{"compound": "Al3PSb2", "space_group": "Imm2", "system": "+1.5% biaxial strain in the (001) plane", "method": "r2SCAN", "first-shell Sb bond distance (max.) [Å]": 2.693, "lattice strain perpendicular to the (001) planes [%]": -1.464}
{"compound": "ZrSn2S4Se2", "space_group": "#8", "system": "+0.75% biaxial strain parallel to (010)", "method": "PET-OMat-S+D3(BJ) (machine-learned potential)", "wavenumber of the lowest-lying optical phonon at the Brillouin zone centre (negative if imaginary) [1/cm]": 39.18}